chalcopyrite-type ZnSiP2
functional: DFT-HSE06
computed lowest direct bandgap: 2.00 eV
theoretical density: 3.38 g/cc
decomposition energy ΔE_d (compound minus competing phases): -146 meV/atom
expt.: smallest direct gap = 2.96 eV (298 K), density = 3.39 g/cm³ (X-ray)

Ga2InAgAs2S2 (space group Pmc2_1)
functional: DFT-HSE06
computed VBM–CBM gap: 1.25 eV

HgSe (space group Pnma)
functional: r2SCAN+rVV10
minimum directional electron effective mass: 0.17 m_0
electron effective mass in the heaviest direction: 0.93 m_0
energy of the next band above the CBM at the same k-point, relative to the CBM: 0.29 eV
smallest vertical gap to the next band up among states near the conduction band edge: 0.00 eV
energy separation between the CBM and the opposite-spin conduction band edge: 0.00 eV
hole effective mass in the lightest direction: 0.33 m_0
expt.: HgSe (F-43m): electron mass = 0.03 m_e (density-of-states); HgSe (zinc blende, F-43m): hole mass = 0.78 m_e (single value)

ZnAl4 (space group R-3m)
functional: r2SCAN, from the Fermi surface
mean plasma frequency: 10.61 eV

ordered Sn0.75Ge0.25O2(031) slab (space group Immm)
functional: DFT-r2SCAN
remark: may be polar
E_surf: 1.51 J/m²

Pt2NiV (space group Pmmn)
functional: DFT-r2SCAN
ΔE_f: -0.50 eV/atom

Ti3Co3BeB2 (space group P-62m), spin-orbit: if heavy
functional: DFT-r2SCAN
r2SCAN logarithmically averaged phonon energy ħω_log, with the spin-orbit coupling correction if any: 23.3 meV
product λ⟨ω²⟩ of EPC constant and mean square phonon frequency in r2SCAN, with any SOC correction: 319 meV²

Ge24Se5 (space group Imm2)
functional: DFT-r2SCAN
theoretical density: 4.73 g/cc
decomposition energy ΔE_d (compound minus competing phases): 30 meV/atom
energy of cohesion: 3.70 eV/atom
DOS at E_F: 0.02 per eV per atom

BeZn3S4 (space group P-43m), temperature: 300
functional: DFT-r2SCAN
lattice contribution to the c-axis thermal conductivity at 300 K from Boltzmann transport theory at the r2SCAN level: 17.96 W/m·K

Be4Ba3Si4B4O21 (space group Pmn2_1)
functional: DFT-r2SCAN
computed VBM–CBM gap: 6.59 eV

GaHg3CuTe5(051) slab (space group C222_1)
functional: r2SCAN+rVV10
E_surf: 0.35 J/m²

Li2Cu9NiGa4S16 (space group Pm)
functional: DFT-r2SCAN
remark: the magnetic order is undecided
highest magnetic moment on any atom: 0.95 Bohr magnetons
saturation magnetization: 0.03 T
absolute DOS spin polarization at E_F: 10 %
min(E_non-FM) − E_FM: 0.0 meV per magnetic atom

P4Se3 (space group Pnma)
functional: Boltzmann transport at a constant relaxation time (r2SCAN's bands fitted to HSE06's, with spin-orbit coupling)
maximum n-type power factor at 600 K (τ = 10 fs): 12.5 μW/(cm K²)
maximum n-type power factor along the best axis at 600 K (τ = 10 fs): 18.2 μW/(cm K²)
maximum p-type power factor at 600 K (τ = 10 fs): 12.0 μW/(cm K²)
best-axis power factor S²σ at optimal hole doping at 600 K for a relaxation time of 10 fs: 20.4 μW/(cm K²)
m*_cond (n-type, n = 10²¹ cm⁻³, T = 600 K): 2.88 m_0
Seebeck coefficient at 600 K and an electron concentration of 10²¹ cm⁻³ in the constant relaxation time approximation: -106 μV K⁻¹

AlNi8Ge3 (space group Pm)
functional: DFT-r2SCAN
computed VBM–CBM gap: 0.00 eV

YAsO3 (space group P2_1/m)
functional: r2SCAN+rVV10
volume per atom: 12.4 Å³ per atom

Sr3NiO4 (space group I4/mmm)
functional: r2SCAN+rVV10
ΔE_f: -2.47 eV/atom

ordered CsSn0.5Ge0.5 (space group P-42c), temperature: 300
functional: Boltzmann equation in r2SCAN
lattice thermal conductivity (κ_xx + κ_yy + κ_zz)/3 at 300 K in r2SCAN: 0.25 W/m·K
smallest eigenvalue of the κ_L tensor at 300 K (r2SCAN-BTE): 0.24 W/m·K
κ_ph anisotropy ratio (max/min, 300 K, r2SCAN-BTE): 1.11
mean relative phonon linewidth at 300 K (BTE, r2SCAN): 5.30 %
Wigner coherence term as a fraction of the total lattice thermal conductivity at 300 K (r2SCAN, Boltzmann transport): 48.00 %

Hf3C2N (space group I4/mmm)
functional: DFT-r2SCAN
volume per atom: 12.2 Å³ per atom

Cu2ZnGeTe4 (space group I-4)
functional: DFT-r2SCAN
incompressibility: 54 GPa

Ni3Li2SiO6 (space group C2/m)
functional: DFT-r2SCAN
ΔE_f: -1.88 eV/atom

InTe3 (space group Im-3m)
functional: r2SCAN+rVV10
net transport spin polarization along the majority-spin direction: 0.00 %
√⟨v_F²⟩: 12.46 10⁵ m/s
minimum directional plasma frequency: 7.36 eV
resistivity–MFP product: 12.1 10⁻¹⁶ Ω m²
ρλ along the best axis: 12.1 10⁻¹⁶ Ω m²
resistivity scaling figure of merit ρ_0 × λ (worst axis): 12.1 10⁻¹⁶ Ω m²

Ni4Ba (space group P-3)
functional: DFT-PBEsol
incompressibility: 47 GPa

LaErSc2O6 (space group Pmc21)
functional: a fit to the RPA's screening (on r2SCAN's bands)
screening wavenumber: 1.45 Å⁻¹

AlIn4LiSe3S5 (space group R3m), bands: hse06, direction: fastest, kelvin: 300, field: 100, length: 50, height: 0.12
functional: ensemble Monte Carlo (on r2SCAN's valleys corrected by HSE06, with an input set by hand)
remark: with an input chosen by hand
Monte Carlo electron mobility along the field: 400 cm²/Vs